Calculations on the niobium-lutetium pair (Nb_Hf–Lu_Hf) in baddeleyite-type HfO2 (charge -1, spin 1/2, about C1 symmetry, nucleus: Hf with 7 O at 2.04 to 2.24 Å, 3.41 Å from the atom with the most spin) with r2SCAN on HSE06 geometries yield a spin density integrated over the atom's Voronoi cell of 0.007 electrons.
With r2SCAN on HSE06 geometries, we obtain for the silicon-oxygen pair (Si_C–O_C) in 4H-SiC (4H polytype, charge +1, spin 1/2, on the hexagonal site of C and the quasi-cubic site of C, about Cs symmetry, nucleus: Si with 4 C at 1.88 to 1.89 Å, 2.94 Å from the atom with the most spin) (remark: this charge is never the stable one) a spin density integrated over the atom's Voronoi cell of 0.025 electrons.